DFT results

Calculations on neutral Sn on the S site (Sn_S) (site 5 of 8) in PtSnTi2S8 (P3m1, no. 156) (36-atom supercell) with DFT-HSE06 yield a calculated gap between filled and empty levels of 0.000 eV.